Simulation summary

Formula; Space group; Case; Theory; Remark; Result
Ti3VSi4; Pm, no. 6; -; DFT-LDA; -; N(E) within ~0.2 eV of E_F 0.541 states/eV per atom
InGa2P3; Imm2; -1% biaxial strain in the (001) plane; GGA-PBEsol; -; "strain energy 1.765 meV atom⁻¹; average in-plane normal stress (+ tensile, − compressive) -1.245 GPa"
RhPtAl2; P4/mmm; -; PW91; doubtful: it includes the strain energy of another functional's geometry; heat of formation -0.97 eV atom⁻¹
ordered Zn2Ge0.5Si0.5O4; I-4, no. 82; -; SevenNet-l3i5+D3(BJ) (machine-learned potential); -; V/N 12.0 Å³ per atom